Relaxed structures from a DFT study of vanadium (V, which isn't a vacancy) on Ge's site in GeO2 (P42/mnm)

They can include metastable forms and reference structures, such as a clean host or a free molecule. Learned potentials proposed many of the starting structures, and made any amorphous part.

A periodic cell (Ge47O96V, charge +1), relaxed in HSE06:
144
Lattice="0 8.8155 8.5845 8.8155 0 -8.5845 0 8.8155 -8.5845" pbc="T T T"
O 7.449 7.449 -14.267
O 7.957 5.275 -12.876
V 6.677 6.677 -12.876
O 5.274 7.957 -12.876
O 7.975 9.672 -12.876
O 7.449 7.449 -11.486
O 5.762 10.153 -11.451
Ge 4.395 8.821 -11.44
O 7.466 11.868 -11.446
O 7.948 5.271 -10.025
Ge 6.575 6.575 -9.985
O 5.271 7.948 -10.025
O 3.558 9.663 -10.01
O 7.959 9.658 -10.03
Ge 6.607 11.021 -10.018
O 5.256 12.363 -10.019
O 7.96 14.077 -10.016
O 7.465 3.057 -8.581
Ge 8.812 4.41 -8.579
O 5.746 5.746 -8.565
O 3.056 7.465 -8.581
O 7.456 7.456 -8.591
Ge 4.41 8.812 -8.579
Ge 8.808 8.809 -8.586
O 1.348 10.164 -8.581
O 5.762 10.16 -8.589
O 7.465 11.872 -8.587
Ge 8.812 13.226 -8.589
O 7.456 16.271 -8.576
Ge 8.808 17.624 -8.582
O 7.96 5.261 -7.152
O 5.261 7.96 -7.152
O 3.556 9.672 -7.153
O 7.96 9.666 -7.157
Ge 2.213 11.029 -7.165
Ge 6.611 11.018 -7.155
O 5.264 12.373 -7.156
Ge 6.575 15.39 -7.182
O 7.959 0.843 -7.138
Ge 6.607 2.206 -7.15
O 5.256 3.547 -7.149
O 3.547 5.256 -7.149
Ge 2.206 6.607 -7.15
Ge 6.612 6.612 -7.142
O 0.843 7.96 -7.138
O 7.948 14.086 -7.142
O 5.762 1.338 -5.717
O 3.052 3.052 -5.723
O 7.466 3.053 -5.721
Ge 4.405 4.405 -5.722
O 1.337 5.762 -5.717
O 5.755 5.756 -5.72
O 3.053 7.466 -5.721
O 7.464 7.464 -5.72
Ge 4.41 8.818 -5.721
Ge 8.813 8.813 -5.722
Ge 0.065 8.88 -5.721
O 1.373 10.189 -5.72
O 5.76 10.167 -5.724
O 3.065 11.881 -5.731
O 7.463 11.88 -5.721
Ge 4.404 13.22 -5.722
O 5.757 14.573 -5.701
Ge 6.605 2.212 -4.292
O 5.256 3.55 -4.292
O 3.55 5.256 -4.292
O 7.963 5.258 -4.292
Ge 2.212 6.605 -4.292
Ge 6.609 6.609 -4.292
O 0.857 7.975 -4.292
O 5.258 7.963 -4.292
O 3.556 9.677 -4.292
O 7.962 9.671 -4.292
Ge 2.233 11.049 -4.292
Ge 6.611 11.017 -4.292
O 0.862 12.371 -4.292
O 5.258 12.366 -4.292
O 3.55 14.074 -4.292
O 3.052 3.052 -2.86
Ge 0.006 4.395 -2.855
Ge 4.405 4.405 -2.861
O 1.338 5.762 -2.866
O 5.755 5.756 -2.863
O 3.053 7.466 -2.862
O 7.464 7.464 -2.864
Ge 4.41 8.818 -2.862
Ge 8.813 8.813 -2.861
Ge 0.065 8.88 -2.862
O 1.373 10.189 -2.863
O 5.76 10.167 -2.859
O 3.065 11.881 -2.852
O 7.463 11.88 -2.862
Ge 0.003 13.225 -2.862
Ge 4.404 13.22 -2.862
O 1.352 14.576 -2.859
O 5.757 14.573 -2.882
O 3.064 16.279 -2.862
Ge 2.197 2.197 -1.432
O 0.848 3.558 -1.426
O 3.547 5.256 -1.434
Ge 2.206 6.607 -1.433
Ge 6.612 6.612 -1.441
O 0.843 7.96 -1.445
O 5.261 7.96 -1.431
O 3.556 9.672 -1.43
O 7.96 9.666 -1.426
Ge 2.213 11.029 -1.418
Ge 6.611 11.018 -1.428
O 0.856 12.371 -1.43
O 5.264 12.373 -1.427
O 3.558 14.08 -1.427
Ge 2.203 15.427 -1.428
O 0.851 16.775 -1.426
O 3.056 3.056 -0.007
Ge 4.399 4.399 -0.004
O 5.746 5.746 -0.018
O 1.344 5.762 -0.004
O 3.057 7.465 -0.002
Ge 4.41 8.812 -0.004
O 1.348 10.164 -0.003
O 5.762 10.16 0.006
O 3.056 11.871 0.009
Ge 4.399 13.214 0.005
O 1.344 14.577 0.006
O 0.856 3.556 1.431
O 3.558 5.264 1.428
Ge 2.203 6.612 1.429
O 5.271 7.948 1.442
O 0.851 7.96 1.428
O 3.558 9.663 1.427
Ge 2.197 11.013 1.434
O 0.848 12.373 1.427
Ge 0.003 4.41 2.863
O 1.352 5.76 2.86
O 3.064 7.464 2.864
Ge 4.395 8.821 2.857
O 1.348 10.164 2.861
Ge 0.006 13.211 2.857
Ge 2.202 6.611 4.293
O 0.855 7.962 4.293
O 3.554 9.664 4.293
Ge 2.202 11.017 4.293
O 0.849 12.37 4.293
O 1.348 10.164 5.724

A periodic cell (Ge47O96V, net moment 1 μB), relaxed in HSE06:
144
Lattice="0 8.8155 8.5845 8.8155 0 -8.5845 0 8.8155 -8.5845" pbc="T T T"
O 7.466 7.465 -14.307
O 7.959 5.261 -12.874
Ge 6.61 6.613 -12.877
O 5.267 7.966 -12.882
O 7.961 9.67 -12.876
Ge 4.406 8.815 -11.45
Ge 8.814 4.407 -11.444
O 7.463 7.465 -11.445
Ge 8.814 8.817 -11.445
O 5.757 10.166 -11.445
O 7.465 11.874 -11.445
O 7.959 5.261 -10.015
Ge 6.609 6.614 -10.015
O 5.256 7.96 -10.015
O 3.551 9.665 -10.015
O 7.961 9.67 -10.015
Ge 6.611 11.02 -10.015
O 5.261 12.37 -10.015
O 7.966 14.08 -10.015
Ge 8.809 0.007 -8.58
O 7.464 3.058 -8.583
Ge 4.413 4.402 -8.58
Ge 8.814 4.407 -8.585
O 5.753 5.76 -8.585
O 3.063 7.472 -8.553
O 7.463 7.465 -8.585
Ge 4.406 8.815 -8.579
Ge 8.814 8.817 -8.585
O 1.351 10.162 -8.585
O 5.757 10.166 -8.584
O 7.465 11.874 -8.584
O 7.469 16.28 -8.585
O 7.96 0.856 -7.151
Ge 6.611 2.204 -7.153
O 5.262 3.553 -7.151
O 3.556 5.26 -7.152
O 7.959 5.261 -7.156
Ge 6.61 6.613 -7.153
O 0.851 7.965 -7.152
O 7.961 9.67 -7.154
Ge 2.204 11.019 -7.153
Ge 6.611 11.02 -7.154
O 5.261 12.37 -7.154
Ge 6.612 15.427 -7.153
Ge 2.203 6.612 -7.14
O 5.267 7.966 -7.148
O 3.557 9.676 -7.148
O 7.955 14.074 -7.148
O 5.758 1.352 -5.723
O 3.056 3.059 -5.723
O 7.464 3.057 -5.723
Ge 4.407 4.409 -5.721
Ge 8.814 4.408 -5.726
O 1.349 5.758 -5.712
O 5.756 5.76 -5.723
O 3.057 7.466 -5.712
O 7.466 7.465 -5.722
Ge 0 8.816 -5.721
Ge 4.408 8.817 -5.72
O 1.351 10.165 -5.723
O 5.758 10.167 -5.722
O 3.056 11.875 -5.722
O 7.464 11.873 -5.722
Ge 4.407 13.224 -5.725
Ge 8.814 13.223 -5.72
O 5.756 14.575 -5.722
O 3.557 0.86 -4.297
Ge 2.204 2.204 -4.293
Ge 6.611 2.204 -4.292
O 0.852 3.553 -4.289
O 5.261 3.555 -4.291
O 3.554 5.261 -4.289
O 7.955 5.258 -4.297
Ge 2.203 6.612 -4.286
Ge 6.612 6.611 -4.293
O 0.852 7.963 -4.289
O 5.263 7.963 -4.289
O 3.554 9.672 -4.289
O 7.96 9.671 -4.294
Ge 2.202 11.021 -4.293
Ge 6.611 11.02 -4.293
O 0.849 12.364 -4.297
O 5.262 12.369 -4.294
O 3.556 14.075 -4.293
O 3.056 3.056 -2.861
Ge 4.408 4.408 -2.861
O 1.349 5.758 -2.858
O 5.759 5.759 -2.861
O 3.057 7.466 -2.858
O 7.469 7.465 -2.86
Ge 4.408 8.817 -2.86
Ge 8.809 8.822 -2.865
O 1.35 10.168 -2.861
O 5.758 10.167 -2.862
O 3.056 11.878 -2.86
O 7.464 11.873 -2.862
Ge 0 13.225 -2.866
Ge 4.413 13.218 -2.865
O 1.344 14.568 -2.892
O 5.753 14.575 -2.86
O 3.063 16.287 -2.892
Ge 2.205 2.202 -1.43
O 0.852 3.552 -1.43
O 3.554 5.261 -1.43
Ge 2.203 6.612 -1.43
Ge 6.613 6.61 -1.43
O 0.852 7.963 -1.43
O 5.263 7.963 -1.43
O 3.554 9.672 -1.43
O 7.958 9.673 -1.43
Ge 2.201 11.022 -1.43
Ge 6.611 11.02 -1.43
O 0.855 12.375 -1.43
O 5.264 12.367 -1.43
O 3.556 14.075 -1.43
V 2.203 15.428 -1.43
O 0.851 16.78 -1.43
O 3.056 3.056 0
Ge 4.408 4.408 0
O 1.349 5.758 -0.003
O 5.759 5.759 0
O 3.057 7.466 -0.003
Ge 4.408 8.817 -0.001
O 1.35 10.168 0
O 5.758 10.167 0.001
O 3.056 11.878 0
Ge 0 13.225 0.005
O 1.344 14.568 0.031
O 0.852 3.553 1.429
O 3.554 5.261 1.428
Ge 2.203 6.612 1.425
O 0.852 7.963 1.428
O 5.263 7.963 1.429
O 3.554 9.672 1.429
Ge 2.202 11.021 1.432
O 0.849 12.364 1.436
O 1.349 5.758 2.851
O 3.057 7.466 2.851
Ge 0 8.816 2.86
Ge 4.408 8.817 2.859
O 1.351 10.165 2.862
Ge 2.203 6.612 4.279
O 0.851 7.965 4.291
O 1.351 10.162 5.724

A periodic cell (Ge47O96V, charge -1, net moment 2 μB), relaxed in HSE06:
144
Lattice="0 8.8155 8.5845 8.8155 0 -8.5845 0 8.8155 -8.5845" pbc="T T T"
O 7.468 7.463 -14.308
O 7.961 5.263 -12.873
Ge 6.611 6.617 -12.877
O 5.286 7.979 -12.892
O 7.962 9.669 -12.879
Ge 6.611 11.02 -12.873
Ge 4.39 8.799 -11.457
Ge 8.813 4.406 -11.444
O 7.467 7.468 -11.444
Ge 8.814 8.817 -11.446
O 5.756 10.165 -11.445
O 7.466 11.875 -11.445
O 7.961 5.263 -10.015
Ge 6.604 6.618 -10.015
O 5.257 7.961 -10.015
O 3.552 9.666 -10.015
O 7.962 9.669 -10.015
Ge 6.611 11.02 -10.015
O 5.26 12.371 -10.015
O 7.965 14.079 -10.015
O 7.467 3.06 -8.58
Ge 8.813 4.406 -8.585
O 5.765 5.76 -8.581
O 7.467 7.468 -8.585
Ge 4.39 8.799 -8.572
Ge 8.814 8.817 -8.584
O 5.756 10.165 -8.585
O 7.466 11.875 -8.585
O 3.085 7.494 -8.497
O 7.957 0.858 -7.155
Ge 6.611 2.205 -7.153
O 5.265 3.551 -7.155
O 7.961 5.263 -7.157
Ge 2.204 6.612 -7.154
Ge 6.611 6.617 -7.152
O 7.962 9.669 -7.151
Ge 2.208 11.02 -7.152
Ge 6.611 11.02 -7.156
O 5.26 12.371 -7.151
Ge 6.611 15.423 -7.152
O 3.563 5.252 -7.148
O 0.843 7.972 -7.148
O 5.286 7.979 -7.137
O 3.57 9.695 -7.137
O 7.936 14.061 -7.138
O 5.759 1.353 -5.726
O 3.054 3.061 -5.724
O 7.463 3.056 -5.726
Ge 4.407 4.409 -5.726
O 1.35 5.758 -5.707
O 5.754 5.762 -5.724
O 3.057 7.466 -5.707
O 7.468 7.463 -5.721
Ge 0 8.816 -5.726
Ge 4.407 8.816 -5.718
O 1.353 10.163 -5.724
O 5.759 10.168 -5.719
O 3.054 11.877 -5.721
O 7.463 11.872 -5.719
Ge 4.407 13.224 -5.719
O 5.754 14.577 -5.721
O 3.57 0.879 -4.307
Ge 2.208 2.204 -4.293
O 0.854 3.554 -4.289
O 5.26 3.555 -4.294
O 7.936 5.246 -4.308
O 3.555 5.261 -4.289
Ge 2.203 6.612 -4.289
Ge 6.611 6.607 -4.293
O 0.852 7.964 -4.289
O 5.261 7.961 -4.288
O 3.552 9.67 -4.288
O 7.957 9.674 -4.29
Ge 2.198 11.02 -4.293
Ge 6.611 11.02 -4.292
O 0.837 12.345 -4.308
O 5.265 12.366 -4.29
O 3.563 14.068 -4.297
O 3.059 3.06 -2.86
Ge 4.408 4.408 -2.862
O 1.35 5.759 -2.858
O 5.755 5.757 -2.86
O 3.057 7.466 -2.858
O 7.457 7.465 -2.864
Ge 4.409 8.818 -2.86
Ge 8.81 8.821 -2.857
O 1.348 10.164 -2.86
O 5.755 10.164 -2.865
O 3.056 11.866 -2.864
O 7.467 11.876 -2.865
Ge 0.017 13.241 -2.873
Ge 4.412 13.219 -2.857
O 1.322 14.546 -2.948
O 5.765 14.575 -2.864
O 3.085 16.309 -2.947
Ge 2.209 2.197 -1.43
O 0.855 3.555 -1.43
O 3.553 5.262 -1.43
Ge 2.203 6.612 -1.43
Ge 6.618 6.607 -1.43
O 0.853 7.962 -1.43
O 5.261 7.961 -1.43
O 3.552 9.67 -1.43
O 7.94 9.691 -1.43
Ge 2.198 11.027 -1.43
Ge 6.611 11.02 -1.43
O 5.282 12.349 -1.43
O 0.855 12.374 -1.43
O 3.592 14.039 -1.43
V 2.203 15.428 -1.43
O 0.815 16.816 -1.43
O 1.351 1.359 0.004
O 3.059 3.061 -0.001
Ge 4.408 4.408 0.001
O 1.35 5.759 -0.003
O 5.755 5.757 -0.001
O 3.057 7.466 -0.003
O 7.457 7.465 0.004
Ge 4.409 8.818 -0.001
Ge 8.81 8.821 -0.004
O 1.348 10.164 -0.001
O 5.755 10.164 0.005
O 3.056 11.866 0.004
Ge 0.017 13.241 0.012
Ge 4.412 13.219 -0.004
O 1.322 14.546 0.087
O 0.854 3.554 1.428
O 3.555 5.261 1.428
Ge 2.203 6.612 1.429
O 0.852 7.964 1.428
O 5.261 7.961 1.428
O 3.552 9.67 1.428
Ge 2.198 11.02 1.432
O 0.837 12.345 1.447
O 1.349 5.758 2.846
O 3.057 7.466 2.846
Ge 0 4.409 2.858
Ge 0 8.816 2.866
Ge 4.407 8.816 2.858
O 1.353 10.163 2.863
Ge 0 13.224 2.866
Ge 2.203 6.612 4.293
O 0.843 7.972 4.287
O 1.351 10.174 5.72

A periodic cell (Ge47O96V, charge +1), relaxed in DD-r2SCAN (24.9% exact exchange):
144
Lattice="0 8.7384 8.5328 8.7384 0 -8.5328 0 8.7384 -8.5328" pbc="T T T"
O 7.393 7.394 -14.186
O 7.885 5.227 -12.798
V 6.591 6.592 -12.798
O 5.226 7.887 -12.798
O 7.899 9.59 -12.798
O 7.393 7.394 -11.41
Ge 4.356 8.749 -11.369
O 5.708 10.064 -11.38
O 7.403 11.769 -11.376
O 7.878 5.229 -9.964
O 5.228 7.879 -9.964
O 7.887 9.579 -9.964
Ge 6.55 10.925 -9.955
O 5.214 12.255 -9.956
O 7.888 13.958 -9.955
Ge 6.534 6.535 -9.925
O 3.523 9.584 -9.948
O 7.402 3.035 -8.53
Ge 8.735 4.373 -8.526
O 5.698 5.699 -8.519
O 3.034 7.403 -8.53
O 7.398 7.399 -8.534
Ge 4.372 8.736 -8.526
Ge 8.735 8.736 -8.531
O 1.334 10.074 -8.53
O 5.708 10.071 -8.535
O 7.402 11.773 -8.532
Ge 8.735 13.111 -8.537
O 7.398 16.137 -8.529
O 7.887 0.841 -7.099
Ge 6.55 2.187 -7.108
O 5.214 3.517 -7.107
O 3.516 5.215 -7.107
O 7.888 5.219 -7.108
Ge 2.186 6.551 -7.108
Ge 6.554 6.555 -7.098
O 0.84 7.888 -7.099
O 5.218 7.889 -7.108
O 3.521 9.59 -7.109
O 7.889 9.587 -7.111
Ge 2.189 10.929 -7.119
Ge 6.554 10.923 -7.11
O 5.221 12.265 -7.108
O 7.878 13.967 -7.098
Ge 6.534 15.273 -7.138
O 5.708 1.325 -5.683
O 3.03 3.031 -5.688
O 7.403 3.03 -5.687
Ge 4.367 4.368 -5.687
O 1.324 5.709 -5.683
O 5.703 5.704 -5.685
O 3.029 7.404 -5.687
O 7.402 7.403 -5.685
Ge 4.37 8.741 -5.686
Ge 8.737 8.738 -5.687
Ge 0.047 8.786 -5.686
O 1.35 10.09 -5.687
O 5.706 10.077 -5.688
O 3.035 11.774 -5.692
O 7.401 11.781 -5.685
Ge 4.354 13.094 -5.686
O 5.707 14.446 -5.663
O 3.521 0.847 -4.265
Ge 2.183 2.184 -4.265
Ge 6.55 2.192 -4.265
O 0.846 3.522 -4.265
O 5.214 3.517 -4.265
O 3.516 5.215 -4.265
O 7.891 5.216 -4.265
Ge 2.191 6.551 -4.265
Ge 6.552 6.553 -4.265
O 0.851 7.9 -4.265
O 5.215 7.892 -4.265
O 3.52 9.593 -4.265
O 7.891 9.59 -4.265
Ge 2.2 10.939 -4.265
Ge 6.554 10.92 -4.265
O 0.854 12.259 -4.265
O 5.214 12.257 -4.265
O 3.518 13.953 -4.265
O 5.707 14.446 -2.867
O 3.03 3.031 -2.842
Ge 0.009 4.357 -2.836
Ge 4.367 4.368 -2.843
O 1.324 5.709 -2.847
O 5.703 5.704 -2.845
O 3.029 7.404 -2.843
O 7.402 7.403 -2.845
Ge 4.37 8.741 -2.844
Ge 8.737 8.738 -2.843
Ge 0.047 8.786 -2.844
O 1.35 10.09 -2.843
O 5.706 10.077 -2.842
O 3.035 11.774 -2.838
O 7.401 11.781 -2.845
Ge 0.001 13.109 -2.844
Ge 4.354 13.094 -2.844
O 1.338 14.446 -2.842
O 3.041 16.14 -2.845
Ge 2.181 2.182 -1.422
O 0.844 3.524 -1.415
O 3.516 5.215 -1.423
Ge 2.186 6.551 -1.422
Ge 6.554 6.555 -1.432
O 0.84 7.888 -1.431
O 5.218 7.889 -1.422
O 3.521 9.59 -1.421
O 7.889 9.587 -1.419
Ge 2.189 10.929 -1.411
Ge 6.554 10.923 -1.42
O 0.85 12.26 -1.421
O 5.221 12.265 -1.422
O 3.526 13.96 -1.422
Ge 2.183 15.294 -1.42
O 0.848 16.628 -1.419
O 3.032 3.033 -0.003
Ge 4.363 4.365 -0.002
O 1.331 5.709 -0.002
O 5.698 5.699 -0.011
O 3.034 7.403 0
Ge 4.372 8.736 -0.004
Ge 8.735 8.736 0.001
O 1.334 10.074 0
O 5.708 10.071 0.004
O 3.032 11.772 0.006
Ge 4.363 13.103 0.005
O 1.331 14.447 0.004
O 0.85 3.522 1.424
O 3.526 5.222 1.424
Ge 2.183 6.555 1.422
O 0.848 7.89 1.422
O 5.228 7.879 1.434
O 3.523 9.584 1.418
Ge 2.181 10.92 1.425
O 0.844 12.263 1.418
Ge 0.001 4.371 2.847
O 1.338 5.707 2.844
O 3.041 7.402 2.848
Ge 4.356 8.749 2.839
O 1.335 10.075 2.845
Ge 0.009 13.095 2.839
Ge 2.181 6.555 4.268
O 0.851 7.892 4.268
O 1.335 10.075 5.691

A periodic cell (Ge47O96V, net moment 1 μB), relaxed in DD-r2SCAN (24.9% exact exchange):
144
Lattice="0 8.7384 8.5328 8.7384 0 -8.5328 0 8.7384 -8.5328" pbc="T T T"
O 7.404 7.402 -14.221
O 7.887 5.217 -12.796
Ge 6.553 6.555 -12.799
O 5.225 7.894 -12.804
O 7.889 9.587 -12.798
Ge 8.737 4.368 -11.375
O 7.401 7.402 -11.376
Ge 4.369 8.739 -11.382
O 5.705 10.075 -11.376
O 7.402 11.772 -11.376
O 7.887 5.217 -9.954
Ge 6.551 6.556 -9.954
O 5.213 7.888 -9.954
O 3.518 9.583 -9.954
O 7.889 9.588 -9.954
Ge 6.553 10.923 -9.954
O 5.218 12.259 -9.954
O 7.894 13.959 -9.954
Ge 8.731 0.007 -8.527
O 7.402 3.033 -8.531
Ge 4.376 4.362 -8.527
Ge 8.737 4.368 -8.533
O 5.701 5.706 -8.533
O 3.041 7.411 -8.495
O 7.401 7.402 -8.533
Ge 4.369 8.739 -8.527
O 1.336 10.07 -8.533
O 5.705 10.075 -8.532
O 7.402 11.772 -8.532
O 7.406 16.14 -8.533
O 7.887 0.851 -7.107
Ge 6.553 2.185 -7.109
O 5.219 3.519 -7.108
O 3.523 5.216 -7.108
O 7.887 5.217 -7.112
Ge 2.184 6.554 -7.095
Ge 6.553 6.555 -7.109
O 0.846 7.892 -7.108
O 5.225 7.894 -7.104
O 3.525 9.594 -7.104
O 7.889 9.587 -7.11
Ge 2.185 10.923 -7.109
Ge 6.553 10.923 -7.11
O 5.218 12.259 -7.11
O 7.882 13.952 -7.104
Ge 6.554 15.291 -7.109
O 5.705 1.337 -5.689
O 3.032 3.035 -5.688
O 7.401 3.033 -5.689
Ge 4.368 4.37 -5.686
Ge 8.737 4.368 -5.691
O 1.335 5.705 -5.677
O 5.703 5.706 -5.688
O 3.034 7.403 -5.677
O 7.404 7.402 -5.688
Ge 0 8.738 -5.686
Ge 4.37 8.739 -5.685
O 1.337 10.073 -5.688
O 5.705 10.075 -5.687
O 3.032 11.774 -5.688
O 7.401 11.771 -5.687
Ge 4.368 13.108 -5.69
Ge 8.737 13.107 -5.685
O 5.703 14.445 -5.688
O 3.525 0.856 -4.271
Ge 2.185 2.184 -4.266
Ge 6.553 2.185 -4.266
O 0.848 3.518 -4.263
O 5.218 3.52 -4.265
O 3.521 5.218 -4.262
O 7.882 5.214 -4.271
Ge 2.184 6.554 -4.259
Ge 6.554 6.553 -4.266
O 0.848 7.89 -4.262
O 5.22 7.891 -4.263
O 3.521 9.59 -4.263
O 7.887 9.589 -4.268
Ge 2.183 10.924 -4.266
Ge 6.553 10.923 -4.267
O 0.844 12.252 -4.271
O 5.219 12.257 -4.268
O 3.523 13.954 -4.268
O 1.328 14.436 -2.88
O 3.041 16.149 -2.88
O 3.033 3.032 -2.843
Ge 4.369 4.369 -2.843
O 1.335 5.705 -2.841
O 5.706 5.706 -2.843
O 3.034 7.403 -2.841
O 7.406 7.402 -2.843
Ge -0.001 8.739 -2.843
Ge 4.37 8.74 -2.843
Ge 8.731 8.746 -2.849
O 1.336 10.076 -2.843
O 5.705 10.075 -2.844
O 3.032 11.776 -2.843
O 7.402 11.772 -2.844
Ge -0.001 13.108 -2.849
Ge 4.376 13.101 -2.849
O 5.701 14.445 -2.843
Ge 2.186 2.183 -1.421
O 0.848 3.518 -1.421
O 3.521 5.217 -1.421
Ge 2.184 6.554 -1.421
Ge 6.555 6.552 -1.421
O 0.848 7.89 -1.421
O 5.22 7.891 -1.421
O 3.521 9.59 -1.421
O 7.886 9.591 -1.421
Ge 2.183 10.925 -1.421
Ge 6.553 10.923 -1.421
O 0.851 12.264 -1.421
O 5.221 12.255 -1.421
O 3.525 13.952 -1.421
V 2.184 15.292 -1.421
O 0.843 16.633 -1.421
O 3.033 3.032 0
Ge 4.369 4.369 0
O 1.335 5.705 -0.002
O 5.706 5.706 0
O 3.033 7.403 -0.002
Ge -0.001 8.739 0
Ge 4.37 8.74 0
O 1.336 10.076 0
O 5.705 10.075 0.001
O 3.032 11.776 0
Ge -0.001 13.108 0.006
O 1.328 14.436 0.037
O 0.848 3.518 1.42
O 3.521 5.218 1.419
Ge 2.184 6.554 1.416
O 0.848 7.89 1.419
O 5.22 7.891 1.42
O 3.521 9.59 1.42
Ge 2.183 10.924 1.424
O 0.844 12.252 1.428
O 1.335 5.705 2.834
O 3.034 7.403 2.834
Ge 0 8.738 2.843
Ge 4.37 8.739 2.842
O 1.337 10.073 2.845
Ge 2.184 6.554 4.252
O 0.846 7.892 4.265
O 1.336 10.07 5.69

A periodic cell (Ge47O96V, charge -1, net moment 2 μB), relaxed in DD-r2SCAN (24.9% exact exchange):
144
Lattice="0 8.7384 8.5328 8.7384 0 -8.5328 0 8.7384 -8.5328" pbc="T T T"
O 7.406 7.4 -14.222
O 7.889 5.22 -12.795
Ge 6.553 6.559 -12.799
O 5.244 7.907 -12.814
O 7.889 9.587 -12.8
Ge 6.553 10.923 -12.796
Ge 8.736 4.368 -11.375
O 7.404 7.405 -11.374
Ge 4.354 8.724 -11.388
Ge 8.737 8.739 -11.376
O 5.703 10.073 -11.375
O 7.403 11.773 -11.375
O 7.889 5.22 -9.954
Ge 6.546 6.559 -9.954
O 5.214 7.888 -9.954
O 3.518 9.584 -9.954
O 7.89 9.587 -9.954
Ge 6.553 10.923 -9.954
O 5.217 12.26 -9.954
O 7.892 13.958 -9.954
O 7.404 3.036 -8.527
Ge 8.736 4.368 -8.533
O 5.713 5.706 -8.528
O 7.404 7.405 -8.533
Ge 4.354 8.724 -8.52
Ge 8.737 8.739 -8.531
O 5.703 10.073 -8.532
O 7.403 11.773 -8.532
Ge 4.369 13.107 -8.531
O 3.063 7.433 -8.439
O 7.885 0.853 -7.111
Ge 6.553 2.185 -7.109
O 5.221 3.517 -7.111
O 3.529 5.208 -7.103
O 7.889 5.22 -7.113
Ge 2.184 6.554 -7.109
Ge 6.553 6.559 -7.108
O 0.838 7.9 -7.103
O 5.244 7.907 -7.093
O 3.537 9.614 -7.093
O 7.889 9.587 -7.107
Ge 2.188 10.923 -7.108
Ge 6.553 10.923 -7.111
O 5.217 12.26 -7.107
O 7.862 13.94 -7.093
Ge 6.553 15.288 -7.108
O 5.706 1.338 -5.691
O 3.03 3.037 -5.689
O 7.4 3.032 -5.691
Ge 4.368 4.37 -5.691
O 1.335 5.705 -5.671
O 5.701 5.708 -5.689
O 3.033 7.403 -5.671
O 7.405 7.4 -5.686
Ge 0 8.738 -5.691
Ge 4.368 8.738 -5.684
O 1.338 10.071 -5.689
O 5.706 10.076 -5.684
O 3.03 11.776 -5.686
O 7.4 11.77 -5.684
Ge 4.368 13.109 -5.684
O 5.701 14.447 -5.686
O 3.537 0.876 -4.281
Ge 2.188 2.185 -4.267
O 0.849 3.521 -4.262
O 5.217 3.521 -4.267
O 3.521 5.217 -4.262
O 7.863 5.201 -4.281
Ge 6.553 6.55 -4.266
Ge 2.184 6.554 -4.263
O 0.847 7.891 -4.262
O 5.217 7.889 -4.262
O 3.518 9.588 -4.262
O 7.885 9.591 -4.264
Ge 2.179 10.923 -4.266
Ge 6.553 10.923 -4.265
O 0.831 12.233 -4.281
O 5.221 12.255 -4.264
O 3.529 13.947 -4.271
Ge 0.014 13.122 -2.855
O 1.305 14.414 -2.935
O 3.063 16.171 -2.935
O 3.034 3.036 -2.842
Ge 4.369 4.369 -2.843
O 1.335 5.705 -2.84
O 5.702 5.704 -2.842
O 3.033 7.403 -2.84
O 7.394 7.402 -2.847
Ge 4.37 8.741 -2.842
Ge 8.732 8.744 -2.839
O 1.333 10.072 -2.841
O 5.702 10.072 -2.848
O 3.032 11.764 -2.847
O 7.404 11.774 -2.848
Ge 4.374 13.102 -2.839
O 5.712 14.444 -2.847
Ge 2.189 2.178 -1.421
O 0.849 3.521 -1.421
O 3.519 5.219 -1.421
Ge 6.56 6.549 -1.421
Ge 2.184 6.554 -1.421
O 0.848 7.89 -1.421
O 5.217 7.888 -1.421
O 3.518 9.587 -1.421
O 7.867 9.61 -1.421
Ge 2.179 10.93 -1.421
Ge 6.553 10.923 -1.421
O 5.24 12.237 -1.421
O 0.85 12.262 -1.421
O 3.563 13.914 -1.421
V 2.184 15.293 -1.421
O 0.805 16.671 -1.421
O 1.336 1.344 0.005
O 3.034 3.036 0
O 1.335 5.705 -0.002
O 5.702 5.704 0
O 3.033 7.403 -0.002
O 7.394 7.402 0.005
Ge 4.37 8.741 0
Ge 8.732 8.744 -0.003
O 1.333 10.072 0
O 5.702 10.072 0.006
O 3.032 11.764 0.005
Ge 0.014 13.122 0.013
Ge 4.374 13.102 -0.002
O 1.305 14.414 0.093
O 0.849 3.521 1.42
O 3.521 5.217 1.42
Ge 2.184 6.554 1.421
O 0.847 7.891 1.42
O 5.217 7.889 1.42
O 3.518 9.588 1.42
Ge 2.179 10.923 1.425
O 0.831 12.233 1.439
Ge 0 4.37 2.842
O 1.335 5.705 2.829
O 3.033 7.403 2.829
Ge 0 8.738 2.849
Ge 4.368 8.738 2.842
O 1.338 10.071 2.847
Ge 0 13.108 2.849
Ge 2.184 6.554 4.267
O 0.838 7.9 4.262
O 1.336 10.083 5.686
